Computed values

Q: What does r²SCAN shifted to the HSE06 gap give for RbGd(SO4)2·H2O (P21/c)?
A: The refractive index at 589 nm (along b) is 1.56, the refractive index at 589 nm (at 41° from a) is 1.57 and the refractive index at 589 nm (at 11° from c) is 1.58.

Q: What does r²SCAN shifted to the HSE06 gap give for RuSeS (Pmn21)?
A: The refractive index at 589 nm (along a) is 4.27, the refractive index at 589 nm (along b) is 5.04 and the refractive index at 589 nm (along c) is 4.45.

Q: What does r²SCAN shifted to the HSE06 gap give for LaPdSbO6 (P-31c)?
A: The refractive index at 589 nm (across c) is 2.29 and the refractive index at 589 nm (along c) is 2.15.

Task: estimate the r²SCAN+rVV10 shifted to the HSE06 gap result for C20H12FeN8Pt (P-1).
Answer: refractive index at 589 nm (at 11° from b) 1.83, refractive index at 589 nm (at 47° from a) 2.02 and refractive index at 589 nm (at 40° from c) 2.34